We ran MS2 on FeTe in P6₃/mmc and found that its density of electronic states g(E) within roughly 0.2 eV on either side of the Fermi level is 1.006 states/eV per atom, its avg. Fermi velocity vF is 2.954 10⁵ m/s, its spin polarization near EF is -35.99 % and its maximum local spin moment is 2.355 Bohr magnetons. Experiment gives FeTe (P4/nmm) an ordered moment of 2 μB (for Fe, approximate, slightly off-stoichiometric). When InAlPSb in P3m1 is calculated with PBEsol, the density of electronic states g(E) within roughly 0.2 eV on either side of the Fermi level is 0.094 states/eV per atom, the polycrystalline shear modulus in the Voigt-Reuss-Hill approximation is 25.63 GPa, the polycrystalline Young's modulus (Hill) is 66.73 GPa, the C11 is 88.99 GPa, the C12 is 40.26 GPa and the C13 is 32.28 GPa.